PET-MAD-S 1.6+D3(BJ) (machine-learned potential) predicts that a sheet of Hf1 S1 Se1 (P3m1) (number of layers: 4) has a cleaving energy of 0.4 J/m^2.